Simulation summary

reduced-density amorphous InGaZnO4 (ρ = 5.24 g cm⁻³), Zn atom (neighbours O at 1.97, 1.99, 2.02 and 2.09 Å; nearest metal Ga at 2.92 Å; 3.9 Å from the defect) at an O vacancy (charge +1; the missing O was bonded to 1 In, 1 Ga and 1 Zn; nearest metals Ga at 1.6 Å, Zn at 2.4 Å, In at 3.3 Å, Zn at 3.3 Å and Zn at 3.4 Å) by r2SCAN meta-GGA (remark: not checked against measurements; a learned potential made the glass; the isotropic part lacks core polarization; this form is never the stable one in HSE06) -> isotropic ⁶⁷Zn hyperfine coupling constant 16.0 MHz, ⁶⁷Zn hyperfine coupling A_xx (smallest-magnitude principal value) 15.4 MHz, ⁶⁷Zn hyperfine principal value (intermediate in magnitude) 16.1 MHz, ⁶⁷Zn hyperfine principal value (largest in magnitude) 16.7 MHz